When the H_i (q = 0) defect in Sc4BiSe3 in Pmmm, #47 (32 atoms per supercell) is calculated with r2SCAN+SOC, the average DOS within approximately ±0.4 eV of the Fermi level is 0.568 states/eV per atom.

When an AcCN2F(010) slab in P21/m, #11 (12.3 Å thick) is calculated with HSE06, the calculated minimum direct band gap is 4.604 eV.

When the Co_Ta defect in MAX-phase Ta2GaC (1 in every 16 substituted) is calculated with r2SCAN, the average DOS within approximately ±0.4 eV of the Fermi level is 0.370 states/eV per atom.

When In substituting for Mo in Cs2MoBr6 in Fm-3m (1 in 4) is calculated with r2SCAN+D3(BJ), the substitution energy E_sub is -0.70 eV.

We ran HSEsol on the Zn_In defect in PdAu5In2 in Pbam, #55 (25% Zn doping) and found that its average DOS within approximately ±0.4 eV of the Fermi level is 0.278 states/eV per atom.

When Pt4PdNi5 in P4/mmm is calculated with MACE-MPA-0 (machine-learned potential) (remark: without LO-TO splitting), the highest phonon wavenumber at q = 0 (without LO–TO splitting) is 229 cm⁻¹.

When the (001) surface of MnIr4 in I4/m (7.6 Å film) is calculated with rev-vdW-DF2 (remark: not the ground state), the calculated band gap is 0.00 eV.

When the Th_i (q = 0) defect in Ba2ThCu2Se5 in C2/m, #12 (30-atom supercell, referenced to the pure elements) is calculated with PBEsol, the defect formation enthalpy ΔH_f is 3.32 eV.

We ran PBEsol on PtSbAs in P213 and found that its Voigt–Reuss–Hill shear modulus is 75.60 GPa, its polycrystalline Young's modulus (Hill) is 191.4 GPa, its C11 is 275.1 GPa, its C12 is 67.01 GPa, its C44 is 60.91 GPa and its Voigt-Reuss-Hill Poisson ratio ν_VRH is 0.266.

When a Rb3LaCl6(010) slab in C2/m, #12 (16.0 Å thick) is calculated with AM05, the electron affinity is 1.93 eV.

When Ag substituting for Ti in TiTaAl4 in Cmcm (1 in 6) is calculated with HSE06, the substitution energy E_sub is 1.94 eV.

When a FeCo3Ni2(100) slab in C2/m, #12 (10.4 Å thick) is calculated with HSE12s, the calculated band gap is 0.00 eV.

We ran PBEsol on the (001) surface of Ta4NbC4 in I4/m (8.9 Å film) and found that its surface energy per unit area is 2.13 J m-2.

We ran r2SCAN on a ScIrO4(001) slab in P21/c, #14 (7.0 Å thick) and found that its electron affinity is 5.75 eV.

When an Au5Ag6Cu(001) slab in Immm, #71 (12.0 Å thick) is calculated with PBEsol, the surface energy per unit area is 1.13 J m-2.

When Cs5CuBi2 in R-3m, #166 is calculated with r2SCAN+rVV10, the harmonic mean of the directional hole effective masses is 0.870 m₀.